DFT results

r2SCAN meta-GGA gives zinc blende CdO a unit-cell parameter a of 5.094 angstrom, a ρ of 6.452 g/cc, an average nearest-neighbor distance ⟨dNN⟩ of 2.206 angstrom, a distance from cadmium to the closest atom in its first coordination shell of 2.206 angstrom and a distance from cadmium to the furthest atom in its first coordination sphere of 2.206 angstrom. In experiments on CdO (Fm-3m), the density is 8.15 g/cm³ (293 K, crystalline).